Simulation summary

| Compound | Symmetry | Functional | Remark | Enthalpy of mixing ΔH_mix from the Imm2 end members GaAl2As2Sb and InAl2As2Sb [meV per atom] |
|---|---|---|---|---|
| InGaAl4As4Sb2 | Cm | PW91 | doubtful: it includes the strain energy of another functional's geometry | 3.779 |